Calculated properties

| Compound | Symmetry | Functional | Result |
|---|---|---|---|
| RbNa$_{2}$AcCl$_{6}$ | No. 146 | r²SCAN+rVV10 shifted to the HSE06 gap | refractive index at long wavelengths 1.64; electronic permittivity 2.69; refractive index at 589 nm 1.66; birefringence at long wavelengths 0.009; birefringence at 589 nm 0.009; Abbe number 46 |
| Bi$_{2}$CmO$_{4}$Cl | No. 123 | r²SCAN shifted to the HSE06 gap | refractive index at long wavelengths 2.22; electronic permittivity 4.92; refractive index at 589 nm 2.30; birefringence at long wavelengths 0.084; birefringence at 589 nm 0.076; onset of direct absorption at 1 per μm 2.98 eV |
| Rb$_{3}$MgBr$_{5}$ | No. 140 | r²SCAN+rVV10 shifted to the HSE06 gap | refractive index at long wavelengths 1.68; electronic permittivity 2.82; refractive index at 589 nm 1.70; birefringence at long wavelengths 0.002; birefringence at 589 nm 0.002; Abbe number 38 |
| In7S10 | R32 | r²SCAN+rVV10 shifted to the HSE06 gap | refractive index at long wavelengths 2.35; electronic permittivity 5.54; refractive index at 589 nm 2.49; birefringence at long wavelengths 0.024; birefringence at 589 nm 0.036; onset of direct absorption at 1 per μm 2.85 eV |
| Sr3ScAs3 | Cmce | r²SCAN+rVV10 shifted to the HSE06 gap | refractive index at long wavelengths 2.69; electronic permittivity 7.25; refractive index at 589 nm 3.24; birefringence at long wavelengths 0.075; birefringence at 589 nm 0.266; onset of direct absorption at 1 per μm 2.12 eV |
| RbDy(CO$_{3}$)$_{2}$ | No. 15 | r²SCAN shifted to the HSE06 gap | refractive index at long wavelengths 1.64; electronic permittivity 2.70; refractive index at 589 nm 1.66; birefringence at long wavelengths 0.111; birefringence at 589 nm 0.115; Abbe number 62 |
| MnHfSnO$_{6}$ | No. 102 | r²SCAN+U shifted to the HSE06 gap | refractive index at long wavelengths 2.23; electronic permittivity 4.96; refractive index at 589 nm 2.32; birefringence at long wavelengths 0.112; birefringence at 589 nm 0.113; Abbe number 17 |
| V2O3(SeO3)2 | P21/c | r²SCAN+rVV10 shifted to the HSE06 gap | refractive index at long wavelengths 2.16; electronic permittivity 4.68; refractive index at 589 nm 2.26; birefringence at long wavelengths 0.153; birefringence at 589 nm 0.212; Abbe number 14 |